Calculated properties

- amorphous In-Ga-Zn oxide (In:Ga:Zn = 3:1:2), O atom (bonded to 1 In and 2 Ga; 2.56 Å from the defect) at an O vacancy holding two H (charge 0; as two H on metals; the missing O was bonded to 2 In and 1 Ga; nearest metals Ga at 1.8 Å, In at 2.1 Å, In at 2.4 Å, Ga at 3.4 Å and Zn at 3.5 Å): r2SCAN (remark: such values missed their lab check; a learned potential made the glass) quadrupole coupling C_Q of ¹⁷O 5.42 MHz, field-gradient asymmetry η 0.23
- reaction Ti(CH3NCH2)(N(CH3)2)* → Ti(N(CH3)2)* + CH3NCH2* on Al-terminated Al3Ti(110): harmonic transition-state theory on optB88-vdW//rev-vdW-DF2 (remark: the same calculation in rev-vdW-DF2 missed its lab check on barriers; the program warned about an electronic state) log10 of the forward rate constant in s⁻¹ (200 °C) -4.0, log10 of the forward rate constant in s⁻¹ (300 °C) -1.0, log10 of the forward rate constant in s⁻¹ (400 °C) 1.0, log10 of the backward rate constant in s⁻¹ (300 °C, per site at unit coverages) 10.2